Computed values

When interstitial F in wurtzite GaN (space group P63mc) (in its lowest form at each charge) is calculated with hybrid DFT (HSE06) (remark: it may have changed its form; not checked against measurements), the (+1/-1) charge transition level above the VBM at +2% biaxial strain in the (001) plane is 0.572 eV.
We ran hybrid DFT (HSE06) on C_{O} in HZO (HfZrO4) (space group Pc) (ordered alloy, ground-state structure in each charge state) (remark: the supercell may bias an open shell's anisotropy; a charge isn't stable at this strain; not checked against measurements) and found that its (+3/+2) charge transition level above the VBM at +2% biaxial strain in the (001) plane is 3.127 eV.
We ran hybrid DFT (HSE06) on N on O's site next to a vacancy of O in HfO2 (space group Pca21) (in its lowest form at each charge) (remark: the supercell may bias an open shell's anisotropy; its two charges lie on unlike sites or axes; a charge isn't stable at this strain; not checked against measurements) and found that its (0/-1) charge transition level above the VBM at +2% biaxial strain in the (001) plane is 4.008 eV.
We ran hybrid DFT (HSE06) on Be_{C} in 4H-silicon carbide (lowest-energy configuration for each charge state) (remark: the same atoms are lower as another defect; it may have changed its form; not checked against measurements) and found that its (-1/-2) charge transition level above the VBM at +2% biaxial strain in the (001) plane is 2.180 eV.
We ran hybrid DFT (HSE06) on C_{Al} in α-alumina (lowest-energy configuration for each charge state) (remark: the supercell may bias an open shell's anisotropy; a charge isn't stable at this strain; not checked against measurements) and found that its (+1/0) charge transition level above the VBM at +2% biaxial strain in the (001) plane is 4.792 eV.
We ran hybrid DFT (HSE06) on a vacancy of O next to a vacancy of O in wurtzite ZnO (space group P63mc) (in its lowest form at each charge) (remark: the pair may not be bound; its two charges lie on unlike sites or axes; it may have changed its form; not checked against measurements) and found that its (+2/0) charge transition level above the VBM at +2% biaxial strain in the (001) plane is 2.167 eV.
We ran hybrid DFT (HSE06) on the (P_{Si} + V_{O}) complex in low quartz (silica) (lowest-energy configuration for each charge state) (remark: the supercell may bias an open shell's anisotropy; its two charges lie on unlike sites or axes; it may have changed its form; not checked against measurements) and found that its (+1/0) charge transition level above the VBM at +2% biaxial strain in the (001) plane is 5.082 eV.
When Zn_{In} in IGZO (InGaZnO4) (space group P2/m) (cation-ordered structure, lowest-energy configuration for each charge state) is calculated with hybrid DFT (HSE06) (remark: the supercell may bias an open shell's anisotropy; it may have changed its form; not checked against measurements), the (+1/0) charge transition level above the VBM at +2% biaxial strain in the (001) plane is 0.170 eV.
We ran hybrid DFT (HSE06) on Zn on Al's site in wurtzite AlN (space group P63mc) (in its lowest form at each charge) (remark: a charge isn't stable at this strain; not checked against measurements) and found that its (+1/0) charge transition level above the VBM at +2% biaxial strain in the (001) plane is -0.064 eV.
We ran hybrid DFT (HSE06) on the (Al_{Zr} + H_{i}) complex in monoclinic zirconia (space group P21/c) (lowest-energy configuration for each charge state) (remark: it may have changed its form; not checked against measurements) and found that its (0/-2) charge transition level above the VBM at +2% biaxial strain in the (001) plane is 4.308 eV.